DFT results

Q: What does HSE06 at r2SCAN's lattice give for a nearest-neighbor N_i–N_i pair in w-aluminum nitride (C1-symmetric defect with net charge 0)?
A: The bond length N-N (the shortest at the defect) is 1.238 Å.